## monoclinic Sn₂GeF₈ [C2/m, No. 12], positive charge carriers (holes)
r2SCAN + spin-orbit coupling results
S (300 K, doping 1e+18 cm⁻³): 738 μV/K
S (300 K, doping 1e+19 cm⁻³): 540 μV/K
S (300 K, doping 1e+20 cm⁻³): 343 μV/K
S (300 K, doping 1e+21 cm⁻³): 152 μV/K

## tetragonal Ca₄SbPO [I4mm, No. 107], mobile electrons
r2SCAN + spin-orbit coupling results
S (300 K, doping 1e+18 cm⁻³): -364 μV/K
S (300 K, doping 1e+19 cm⁻³): -178 μV/K
S (300 K, doping 1e+20 cm⁻³): -55 μV/K

## orthorhombic strontium magnesium tetrafluoride [Cmc2₁, No. 36], positive charge carriers (holes)
r2SCAN + spin-orbit coupling results
remark: The holes are so heavy that they may hop rather than move in bands, which the calculation assumes
S (300 K, doping 1e+18 cm⁻³): 800 μV/K
S (300 K, doping 1e+19 cm⁻³): 602 μV/K
S (300 K, doping 1e+20 cm⁻³): 404 μV/K
S (300 K, doping 1e+21 cm⁻³): 205 μV/K

## Y3CuO6 [P-1], electrons
HSE06 + spin-orbit coupling results
S (300 K, doping 1e+18 cm⁻³): -632 μV/K
S (300 K, doping 1e+19 cm⁻³): -435 μV/K
S (300 K, doping 1e+20 cm⁻³): -242 μV/K
S (300 K, doping 1e+21 cm⁻³): -76 μV/K